GeBi2SeTe3 (space group R3m) was studied in rev-vdW-DF2, where its hole conductivity effective mass (directional harmonic mean) equals 0.188 m_0.
Within r²SCAN, CaCl2 (space group R-3m) (remark: doubtful) is found to have a hole conductivity effective mass (directional harmonic mean) of 1.178 m_0.